Computed values

diffusion of the pair of substitutional Ti and a vacancy on Al sites along the Σ5 (310)[001] symmetric tilt grain boundary in CsCl-type IrAl by GGA-PBEsol (remark: not checked against measurements) -> segregation energy relative to the same defect in bulk IrAl (negative = favourable) -0.37 eV